Simulation summary

rev-vdW-DF2 gives the band of the Si-O stretch of OH bonded to Si (mixed with the motion of the slab's own bonds; 3 modes per cell) at the reacting site after the step Hf-O-H* + ZnEt2 → Hf-O-ZnEt* + C2H6 (earlier: HfCl4 binds at O-H and loses Cl as HCl, then H2O replaces the grafted group's Cl with OH, releasing HCl (three times)) on α-cristobalite SiO₂(101) with a single-silanol density of 4.9 nm⁻² (1.6 nm² cell) (remark: the product may have lower forms) an average length of the stretching bonds of 1.632 Å.